* AgCuAl2 (010) surface in #8, 5.9 Å thin film: PBE+D3(BJ) (remark: doubtful) mean density of states in a window of roughly ±0.2 eV centred on E_F 0.377 states/eV per atom